NaP4N7 [Pmn21] / r²SCAN / electron density-of-states effective mass 4.1 mₑ / effective density of states at the conduction band edge at room temperature 2e+20 cm⁻³ / energy of the next conduction band above the lowest one 0.00 eV / effective hole mass 3.9 mₑ / mh* (DOS) 7.2 mₑ / effective valence band density of states (300 K) 4.9e+20 cm⁻³
ordered K3OI0.5Br0.5 [P4/mmm, #123] / r²SCAN+rVV10 / mh* (ab plane) 2.0 mₑ / m*h,∥c 1.7 mₑ
Cs2SO3 [P-3m1, #164] / r²SCAN / electron density-of-states effective mass 4.1 mₑ / effective density of states at the conduction band edge at room temperature 2.1e+20 cm⁻³ / energy of the next conduction band above the lowest one 0.00 eV / effective hole mass 3.4 mₑ / mh* (DOS) 6.6 mₑ / effective valence band density of states (300 K) 4.3e+20 cm⁻³
Rb3AlS3 [C2/m] / r²SCAN+rVV10 / aluminum electric field gradient (Vzz) 2.03 ×10²¹ V/m² / asymmetry parameter of the electric field gradient at Al 0.55 / Al quadrupolar coupling constant CQ (absolute value) 7.19 MHz / highest pure quadrupole resonance frequency of aluminum 2.05 MHz